{"formula": "CsMnHfS₃", "sg": "Cmcm", "xc": "r²SCAN", "magnetic moment [μB/atom]": 0.7}
{"formula": "RbTiTe2", "sg": "C2/c", "xc": "r²SCAN+rVV10", "magnetic moment [μB/atom]": 0.0}
{"formula": "Co₂NiSi", "sg": "P4/mmm", "xc": "r²SCAN", "magnetic moment [μB/atom]": 0.0}
{"formula": "La₂Bi₇O₁₄", "sg": "P1", "xc": "r²SCAN", "magnetic moment [μB/atom]": 0.0}
{"formula": "Tl3MnSb2S6", "sg": "P-1", "xc": "r²SCAN", "magnetic moment [μB/atom]": 0.0}
{"formula": "V₄CrGa", "sg": "C2/m", "xc": "r²SCAN", "magnetic moment [μB/atom]": 0.0}
{"formula": "ScMn₄Pd₁₅", "sg": "P4/mmm", "xc": "r²SCAN", "magnetic moment [μB/atom]": 0.0}
{"formula": "MoSi2-type FeAl2", "sg": "I4/mmm", "xc": "r²SCAN", "magnetic moment [μB/atom]": 0.0}
{"formula": "PaV₃O₆", "sg": "R3", "xc": "r²SCAN+U", "magnetic moment [μB/atom]": 0.2}
{"formula": "BaAgCu2Cl6", "sg": "P-1", "xc": "r²SCAN+U+rVV10", "magnetic moment [μB/atom]": 0.1}
{"formula": "Mn2Al", "sg": "I4/mmm", "xc": "r²SCAN", "magnetic moment [μB/atom]": 0.0}
{"formula": "AlVO₃", "sg": "Pnma", "xc": "r²SCAN+U", "magnetic moment [μB/atom]": 0.4}
{"formula": "PuHI", "sg": "P4/nmm", "xc": "r²SCAN+rVV10", "magnetic moment [μB/atom]": 2.0}
{"formula": "Sc₂Co₃Ga₅", "sg": "Ibam", "xc": "r²SCAN", "magnetic moment [μB/atom]": 0.0}
{"formula": "PuCu₆Al₆", "sg": "Immm", "xc": "r²SCAN", "magnetic moment [μB/atom]": 0.0}
{"formula": "B20 MnSi", "sg": "P213", "measured": "saturation moment per atom = 0.2 μB (below Curie temperature)", "xc": "r²SCAN", "magnetic moment [μB/atom]": 1.0}
{"formula": "MoSe₂Cl₁₂", "sg": "Fdd2", "xc": "r²SCAN+U+rVV10", "magnetic moment [μB/atom]": 0.1}
{"formula": "C-type iron(III) metaphosphate", "xc": "r²SCAN+U", "magnetic moment [μB/atom]": 0.0}
{"formula": "Ta₂CoNi₆", "sg": "C2/m", "xc": "r²SCAN", "magnetic moment [μB/atom]": 0.0}
{"formula": "TlAuUSe₃", "sg": "Cmcm", "xc": "r²SCAN+rVV10", "magnetic moment [μB/atom]": 0.3}
{"formula": "Li₂W(PO₄)₂", "sg": "P2₁/c", "xc": "r²SCAN+U", "magnetic moment [μB/atom]": 0.2}
{"formula": "CoMn3O8", "sg": "P63mc", "xc": "r²SCAN+U", "magnetic moment [μB/atom]": 0.7}
{"formula": "Fe₂Pd₃Pt₃", "sg": "Pmmm", "xc": "r²SCAN", "magnetic moment [μB/atom]": 1.2}
{"formula": "RbAgMoBr6", "sg": "C2/c", "xc": "r²SCAN+U+rVV10", "magnetic moment [μB/atom]": 0.0}